First-principles data

Task: estimate the HISS result for the H-S pair (H_i–S_O) in low quartz (SiO2) (total spin moment of 0 μB in the +1 charge state and 1 μB in the 0 charge state, with a metastable structure in the 0 charge state) (remark: one charge is never the lowest (negative U)).
Answer: mass-weighted displacement ΔQ between charge states +1 and 0 2.56 amu^½ Å and maximum displacement of any atom between the q = +1 and q = 0 geometries 1.47 Å

Task: estimate the HSE06 result for the H-vacancy pair (H_i–V_Ga) in monoclinic Ga2O3 (4-coordinate Ga site, mean Ga–O bond length 1.84 Å, spin-only moments 1 μB (charge -1) and 0 μB (charge -2), charge -1 in a higher-lying local minimum).
Answer: mass-weighted displacement ΔQ between charge states -1 and -2 2.47 amu^½ Å and maximum displacement of any atom between the q = -1 and q = -2 geometries 0.14 Å